crystal & symmetry & system & functional & remark & photon energy at α = 1 × 10⁴ cm⁻¹ [eV] \\
\hline
Ba2PdO3 & Immm & - & r2SCAN with independent particles and r2SCAN's gap, where absorption reaches 1 per μm & by direct transitions alone, 1.59 eV above the indirect gap & 1.88 \\
AgHfF5 & I-4 & gap: HSE06, wavelength: 589, thickness: 500 & PBEsol with independent particles and HSE06's gap, where absorption reaches 1 per μm & by direct transitions alone, 0.57 eV above the indirect gap & 5.56 \\